We ran DD-PBE0 on HSE06 geometries on Cu in an interstitial position next to Ca incorporated on the Hf sublattice in monoclinic HfO2 (spin-1/2 center with charge 0 and roughly C1 symmetry) and found that its N↑ − N↓ summed over all Ca atoms is 0.00 electrons, its N↑ − N↓ summed over all Cu atoms is 0.64 electrons, its N↑ − N↓ summed over all Hf atoms is 0.00 electrons and its N↑ − N↓ summed over all O atoms is 0.37 electrons.